Computed values

| Crystal | Space group | Method | Remark | β angle of the conventional unit cell [°] |
|---|---|---|---|---|
| copper(II) sulfide (CuS) | C2/m | r²SCAN | doubtful | 113.2 |
| NaBa2Fe2N3 | C2/c | HSE | doubtful: the result may have an error that comes from the set-up or the analysis | 88.85 |
| SnGe5 | Cm | r²SCAN | - | 105.9 |